formula; space group; system; functional; remark; surface energy per unit area [J/m2]
HfRuIrIn; P63mc; (10-13) surface; DFT-r2SCAN; -; 1.5
W2Co3Si(11-22) slab; P6_3/mmc; -; DFT-r2SCAN; -; 2.9
Li2AuAl(331) slab; F-43m; -; DFT-r2SCAN; -; 0.9
La6Cu5Sb8(121) slab; I-4; -; DFT-PBEsol; -; 1.0
IrPt3Sn4(01-11) slab; P-3m1; -; DFT-r2SCAN; -; 1.3
inverse perovskite Ba3SiO(001) slab; -; -; DFT-r2SCAN; -; 0.5
Ba9Ca3La4Fe8O30; P1; (01-1) surface; r2SCAN+U; may be polar; 1.1
Ba3Cu2ScInO5Te2(103) slab; I4mm; -; DFT-r2SCAN; may be polar; 0.7
SrCa2N2(001) slab; C2/m; -; DFT-r2SCAN; -; 0.8
Se8S(201) slab; C2; -; r2SCAN+rVV10; -; 0.2
La2Ti3O9(01-13) slab; P-3c1; -; DFT-r2SCAN; -; 1.1
Ta2Co2GaSb; Pmc21; (001) surface; r2SCAN+rVV10; -; 1.9
GaAlSbAs(11-20) slab; R3m; -; r2SCAN+rVV10; -; 0.7
K2PdSnS4; I4/mcm; (110) surface; r2SCAN+rVV10; -; 0.4
Zn2OSe(110) slab; I-42d; -; DFT-r2SCAN; -; 0.6
LaAcO3(0001) slab; P3m1; -; r2SCAN+rVV10; -; 1.1
CuAu2O4(110) slab; I4_1/a; -; r2SCAN+U+rVV10; -; 1.6
TiRe2FeAl2; C2/m; (001) surface; DFT-r2SCAN; -; 2.2
Ga5Al3GeO14(001) slab; Cm; -; DFT-r2SCAN; -; 1.6
K8Hg3CdTe4(210) slab; Pm-3m; -; r2SCAN+rVV10; -; 0.4
Ti2GaAl4Si; Cmmm; (011) surface; DFT-PBEsol; -; 1.6
K2GaAlSe4(301) slab; I-42m; -; DFT-r2SCAN; -; 0.3
NdGaO3 (neodymium gallium oxide); Pnma; (112) surface plane; DFT-r2SCAN; -; 1.3
SrMgB2O5(010) slab; P2_1; -; DFT-r2SCAN; -; 0.3